| Compound | Case | Theory | Remark | Transition-state energy ETS for dissociative adsorption of O2 with the RPBE functional [eV] |
|---|---|---|---|---|
| umangite (Cu3Se2) | (001) facet | RPBE | on (001), next to Cu and Se, at a higher saddle than the lowest, with the bond at 1.62 Å | 1.084 |
| AuCu3-type MgPd3 | (111) facet | RPBE | on (111), next to Pd, at a higher saddle than the lowest, with the bond at 1.36 Å | -0.38 |